one extra H2O molecule (intact or dissociated into two OH groups) in low-density a-InGaZnO4 (5.24 g/cm³) (Fermi level at the conduction band minimum, against water vapour) was studied in r2SCAN (remark: a learned potential made the glass; not checked against measurements, and a related check on crystals missed; without dispersion), where its standard deviation over sites beside voids of the formation energy (charge 0, as two hydroxyls) equals 0.19 eV and its standard deviation over sites beside voids of the formation energy (charge 0, as a whole molecule) equals 0.23 eV.